First-principles data

Calculations on an O atom (bonded to 4 Zn; 3.64 Å from the defect) at interstitial H (charge -1; as H on metal; nearest metals Zn at 1.7 Å, Zn at 1.8 Å, Zn at 2.2 Å, Zn at 2.7 Å and Zn at 2.7 Å) in amorphous In-Zn oxide (In:Zn = 1:5) with DFT (r2SCAN) (remark: not checked against measurements; a learned potential made the glass; usually not the lowest form at this charge; without the cell's charged background, about 0.2 eV higher per unit of positive charge; with the core hole its sign may differ) yield an O 1s BE shift (initial state only) vs. mean O BE of the defect-free film of 0.15 eV and a change in the atom's initial-state O 1s binding energy on introducing the defect of -0.05 eV.
With DFT (r2SCAN), we obtain for an O atom (bonded to 1 In and 3 Zn; 3.39 Å from the defect) at an O vacancy holding one H (charge -1; as H on metal; the missing O was bonded to 1 In and 3 Zn; nearest metals Zn at 1.9 Å, Zn at 2.0 Å, Zn at 2.1 Å, In at 2.2 Å and Zn at 3.1 Å) in amorphous ternary oxide containing indium and zinc in a mole ratio of 1 to 3 (remark: not checked against measurements; a learned potential made the glass; it may ionize in a larger cell; metals trap two of the electrons, and in HSE06 such forms are almost never as stable as charge +1; without the cell's charged background, about 0.2 eV higher per unit of positive charge; with the core hole its sign may differ) an O 1s BE shift (initial state only) vs. mean O BE of the defect-free film of -0.06 eV and a change in the atom's initial-state O 1s binding energy on introducing the defect of -0.21 eV.